Formula, Symmetry, Case, Theory, Remark, Result
Fe7Pb, "I4/mmm, No. 139", -, PET-OMat-S (machine-learned potential), -, Voigt–Reuss–Hill shear modulus 54.49 GPa; Hill-averaged Young's modulus 142.0 GPa; c11 199.1 GPa; c12 56.95 GPa; c13 104.4 GPa; c33 152.1 GPa
Ce2MoO6, "I-42m, No. 121", -, HSE06 hybrid DFT, doubtful, calculated Eg 0.91 eV
FePtNi14, "Amm2, No. 38", -, HISS, -, DOS within ~0.4 eV of EF 0.223 states/eV per atom; spin polarization near the Fermi level -6.81 %; largest local spin magnetic moment μ_spin 3.373 Bohr magnetons
NbMoRuCo, F-43m, "+2.4% uniaxial strain along [111], other dimensions held", r2SCAN meta-GGA, -, DOS within ~0.2 eV of EF 0.921 states/eV per atom; ⟨vF⟩ 3.080 10⁵ m/s; spin polarization near the Fermi level 7.11 %; largest local spin magnetic moment μ_spin 1.984 Bohr magnetons